* PtSn7W8O32 [C2]: r2SCAN meta-GGA net moment 0.0 μB/atom
* FeMnPd6 [P4/mmm]: r2SCAN meta-GGA net moment 1.2 μB/atom